Simulation summary

DFT-PBEsol gives the (1 0 0) surface of epsilon-AuSn$_2$ (10.4 Å thick) a computed band gap of 0.00 eV. Experiment gives bulk AuSn2 (Pbca) a band gap of 0 eV (a metal, no gap). DFT-PBEsol gives the (001) surface of AgAsO2 in C2 (6.3 Å film) a computed band gap of 2.23 eV.